First-principles data

compound & symmetry & case & measured & theory & result \\
\hline
Ga₂In₃PSb₄ & R3m, no. 160 & point defect Bi_{Sb} (site 2 of 4), 1-in-16 replacement & - & r2SCAN+SOC & density of states N(E) averaged over approximately EF ± 0.4 eV 0.075 states/eV per atom \\
Ba₂F₂Fe₂OSe₂ & I4/mmm, no. 139 & point defect Va_{F}×, 36-atom supercell & - & PBEsol & density of states N(E) averaged over approximately EF ± 0.4 eV 0.384 states/eV per atom; spin polarization around the Fermi energy -54.98 %; net spin magnetic moment per cell 30.92 Bohr magnetons; largest on-site spin moment 3.250 Bohr magnetons \\
As₂SeSiY₄ & I-4m2, no. 119 & point defect S_{As} (site 2 of 2), 1-in-8 replacement & - & r2SCAN & density of states N(E) averaged over approximately EF ± 0.4 eV 0.170 states/eV per atom \\
Mo₂S₇Ta₂Te & P3m1, no. 156 & - & - & vdW-DF2 & density of states N(E) averaged over approximately EF ± 0.4 eV 0.417 states/eV per atom \\
CrB-type YSi & Cmcm & - & - & HSE06 & density of states N(E) averaged over approximately EF ± 0.4 eV 0.418 states/eV per atom \\
C54-titanium disilicide & - & point defect Ca_{Ti}, 1-in-12 replacement & - & HSE06 & density of states N(E) averaged over approximately EF ± 0.4 eV 0.316 states/eV per atom \\
CaNiSi3 & I4mm & neutral Ni vacancy, 25-atom cell & - & r2SCAN & density of states N(E) averaged over approximately EF ± 0.4 eV 0.286 states/eV per atom \\
Pd₁₂ScZr₃ & P4/mmm, no. 123 & point defect Va_{Zr}× (site 2 of 2), 32-atom supercell & - & PBEsol & density of states N(E) averaged over approximately EF ± 0.4 eV 0.548 states/eV per atom \\
delta′-dititanium nitride & I4₁/amd, no. 141 & point defect In_{Ti}, 1-in-20 replacement & - & BEEF-vdW & density of states N(E) averaged over approximately EF ± 0.4 eV 0.568 states/eV per atom \\
LaFeO3 & Pnma & - & ordered moment 4.6 μB (for Fe) & r2SCAN & density of states N(E) averaged over approximately EF ± 0.4 eV 0.155 states/eV per atom; spin polarization around the Fermi energy -25.76 %; largest on-site spin moment 4.058 Bohr magnetons \\
Ba₆RhSb₂ & P31m, no. 157 & point defect Rhᵢ×, 27-atom supercell & - & SOGGA & density of states N(E) averaged over approximately EF ± 0.4 eV 0.700 states/eV per atom \\
Ge₃La₂Pd₄Si & P-4m2, no. 115 & point defect Va_{La}×, 30-atom supercell & - & HSE12s & density of states N(E) averaged over approximately EF ± 0.4 eV 0.412 states/eV per atom \\